DFT-PBEsol predicts that Mo4N3 [#139] (on the lattice of Nb4N3) (remark: without LO-TO splitting) has a highest zone-center phonon of 551 cm⁻¹.
DFT-PBEsol gives Rh3PtAl4 [#47] (remark: without LO-TO splitting) a highest zone-center phonon of 337 cm⁻¹.
r2SCAN+D3(BJ)-ATM gives LuZnPO [#166] (remark: without LO-TO splitting) a highest zone-center phonon of 494 cm⁻¹.
rVV10 predicts that W3MoS3Se5 [#156] (at 1.5 GPa) (remark: without LO-TO splitting) has a highest zone-center phonon of 399 cm⁻¹.